- CdV$_{2}$O$_{4}$ (Fd$\bar{3}$m, #227): WC (remark: not the ground state) computed energy band gap 0.00 eV
- PtPd$_{5}$ (P$\bar{6}$m2, #187), keeping the PtAg$_{5}$ lattice: HISS computed energy band gap 0.00 eV
- Na$_{2}$HfBrI$_{5}$ (I4mm, #107): DD-r2SCANH+SOC computed energy band gap 4.05 eV
- RbNaIn$_{2}$Si$_{2}$ (P4mm, #99): HSEsol computed energy band gap 0.00 eV
- Zr$_{2}$Te$_{4}$SeS (Pm, #6): HSE12s computed energy band gap 0.00 eV
- Nb$_{2}$VMn$_{3}$Al$_{6}$ (Imm2, #44): r2SCAN meta-GGA computed energy band gap 0.44 eV
- PbTi$_{2}$O$_{5}$ (Pmmn, #59), keeping the CaTi$_{2}$O$_{5}$ lattice: evGW@r2SCAN computed energy band gap 5.02 eV
- RuRhPbO6 (P312), at 8 GPa: DFT (PBEsol) computed energy band gap 0.00 eV